Crystal & Symmetry & Case & Functional & Remark & Result \\
\hline
single Cu atom inserted into an amorphous SiCN:H network with 39 at.% H & - & E$_F$ at midgap & PBEsol on r²SCAN geometries & not checked against measurements; the glass is a bond-switching model; no lower charge was tried & energetically favoured charge state 1 e \\
4H-SiC(0001), with one H on each top Si atom & - & reaction Si-H* + MoO2Cl2 → Si-MoO2Cl* + HCl (ligand exchange on a hydrogen-ended surface), surface supercell of 0.98 nm² & r²SCAN+rVV10 & on the hexagonally stacked one of this polytype's two terraces & ΔZPE_ads before reaction 0.01 eV \\
monoclinic Ga$_2$O$_3$ & - & Ni incorporated on the Ga sublattice (Ni$_{Ga}$), charge 0, spin 1/2, on the Ga site with 6 O at a mean 2.00 Å, about C1 symmetry, nucleus: O with 2 Ga at 1.81 to 1.90 Å and 1 Ni at 2.03 Å, 2.03 Å from the atom with the most spin & PBEsol on HSE06 geometries & - & isotropic ¹⁷O hyperfine constant A$_{iso}$ -64.9 MHz; anisotropic ¹⁷O hyperfine coupling constant b (A∥ = a + 2b) -19.6 MHz; oxygen-17 quadrupole coupling constant (QCC) 5.28 MHz; Voronoi atomic spin population ρ 0.124 electrons \\
fluorinated α-phase Al$_2$O$_3$(0001) with 10.2 F per square nanometre & - & top Al atom (originally bonded to 3 F and 3 O) carrying 3 CH3 (the surface has 3 F fewer), 1.37 nm² supercell with the surface rebuilt & r²SCAN+rVV10 & a state may be metastable; the starting site has a lower form; the surface has many rebuilt forms, and lower ones may exist & atoms-in-molecules (AIM) Bader charge of Al 2.43 e; total Bader charge of the ligands -2.28 e; displacement of the Al atom away from the surface 0.58 Å; smallest bond length linking the aluminum atom to the surface 1.83 Å; number of bonds still linking the Al atom to the surface 1 \\
monolayer WS2 on a polar monolayer of CuInP2S6 & - & 2×2 on 1×1 cells, the polar layer strained to fit, the polar layer's dipole away from WS2, which lies on its side without the Cu & rev-vdW-DF2 with spin-orbit coupling & not checked against measurements & valence band maximum relative to the vacuum above (at K in the supercell's folded zone) -5.733 eV; layer-projected weight of the valence band maximum (VBM) on layer 1 from the bottom 0.00 %; layer-projected weight of the valence band maximum (VBM) on layer 2 from the bottom 100 %; lowest conduction band energy (at Γ of the folded supercell zone) minus the top vacuum energy -5.290 eV; projected weight of the lowest-energy conduction band state on layer 1 from the bottom 94 %; projected weight of the lowest-energy conduction band state on layer 2 from the bottom 6 % \\
the gas-phase dissociative ionization e⁻ + Se(tBu)Cl → SeCl⁺ + tBu + 2 e⁻ & - & - & B2GP-PLYP-D3(BJ)//ωB97X-D3(BJ) & not checked against measurements & minimum energy thermochemically required for the reaction at 0 K 11.80 eV \\
Ti substitution for Co at the Σ11 (113)[1-10] symmetric tilt GB in fluorite CoSi$_2$ & - & solute at the most compressed Co site of the GB, 1 atom per 0.94 nm² & r2SCAN & not checked against measurements; the solute relaxes over 1 Å off that site & segregation energy relative to a substitutional site in bulk CoSi$_2$ (negative = favorable segregation) 0.32 eV \\
SiH$_3$(NiPr$_2$) on clean Mo(110) & - & adsorbed without dissociation, 0.89/nm² & rev-vdW-DF2 & the same calculation in r2SCAN+rVV10 missed its lab check; at best metastable, as a reacted form is lower in r2SCAN+rVV10 & E$_{ads}$ (negative for stable adsorption) -2.79 eV \\
interfacial O at coincident Cu(001)/TiN(001) & - & area per solute 0.83 nm², supercell with 13:9 surface cells, rotation angle 33.7°, in-plane strains in TiN of 1.5% and 1.5% & PBEsol & the same calculation in r2SCAN missed its lab check; an idealized interface, with no sites tried inside the TiN & ΔW$_{sep}$ per solute atom (Rice-Wang), solute on the Cu fracture surface, negative for embrittlement -1.21 eV \\
gaseous CuCp(CNMe) & - & name: (cyclopentadienyl)(methyl isocyanide)copper & binary-encounter-Bethe (BEB) theory on Hartree-Fock orbitals with an ωB97M-V threshold & not checked against measurements; Hartree-Fock's electronic state may differ from DFT's & maximum total ionisation cross section by electron impact 19.5 Å²; electron energy at which the ionization cross section peaks 84 eV \\
bare TiN(100) versus amorphous SiO2 with 4.1 OH per nm² & - & initial uptake of (1-ethyl-1,4-cyclohexadiene)(ethylbenzene)ruthenium after the inhibitor trimethoxy(propyl)silane (100 Pa; a full layer wherever it stays), precursor at 10 Pa & transition-state theory on rev-vdW-DF2//r²SCAN+rVV10 (no better than guessing on published processes) & this method missed its lab check on sticking probabilities; first steps on ideal surfaces, not a film's selectivity; one patch of a glass that a learned potential made; the limits are for a further step that takes 1 s or no time; the reference surface relaxed to a lower form; the slab has a lower form; this approach missed its lab check on selectivity; uptake on SiO2 is rough; uptake on TiN(100) may be too low & lower-bound log₁₀ uptake-rate ratio, TiN(100)/SiO$_2$, at 150 °C -10.2; lower-bound log₁₀ uptake-rate ratio, TiN(100)/SiO$_2$, at 250 °C -8.2; lower-bound log₁₀ uptake-rate ratio, TiN(100)/SiO$_2$, at 350 °C -6.7; upper end of the estimated range of log10 of the TiN(100)-to-SiO$_2$ uptake rate ratio at 150 °C -4.1; upper end of the estimated range of log10 of the TiN(100)-to-SiO$_2$ uptake rate ratio at 250 °C -0.4; upper end of the estimated range of log10 of the TiN(100)-to-SiO$_2$ uptake rate ratio at 350 °C 0.4 \\
Hf3Ir5B2 & P4/mbm & r2SCAN structure & PBEsol + Boltzmann transport with a constant mean free path & the same calculation in r2SCAN missed its lab check; a component's sign depends on the scattering that is assumed; so anisotropic that a polycrystal's value can lie far from the mean; numerically unsure, as it hardly conducts in one direction & initial slope dρ_H/dB of the ordinary Hall resistivity for B ∥ a at 295 K (negative if electron-like) -3.89 ×10⁻¹⁰ m³/C; ordinary Hall resistivity per unit field ρ$_H$/B at 295 K for weak B along c (negative for electron-like conduction) -102 ×10⁻¹⁰ m³/C; ordinary R$_H$ at 295 K (low-field limit, directional average, negative if electron-like) -36.7 ×10⁻¹⁰ m³/C \\